Al₂SeS₂ (Cc, no. 9)
functional: HSE06
calculated smallest valence-to-conduction band separation at the same k-point: 3.21 eV
calculated band gap including spin-orbit coupling: 3.14 eV

Bi₃RuMg₄Na₄ (P1̄, no. 2)
functional: r2SCAN
calculated band-gap energy: 0.2 eV

BaAlSi (P-6m2)
functional: r2SCAN
modulus of elasticity in shear: 41 GPa
Young's modulus of elasticity: 97 GPa

RuCo₂ScB₂ (Cmmm, no. 65)
functional: r2SCAN
ΔHf: -0.5 eV per atom

ZrAlTe₃Cl (P3̄m1, no. 164)
functional: r2SCAN+D4
bulk modulus B0: 20 GPa

LaCoGe2 (Cmcm), (131) surface
functional: r2SCAN
NH₃ adsorption energy ΔE_ads in the molecular state from r2SCAN: -0.84 eV

Ti₁₅AlO₃₂ (I4̄m2, no. 119)
functional: r2SCAN+U
ρ_calc: 3.82 g/cc
E_hull (compound itself excluded from the hull): 31 meV atom⁻¹

Zr₁₁O₆ (P31m, no. 157)
functional: r2SCAN
ΔHf: -2.0 eV per atom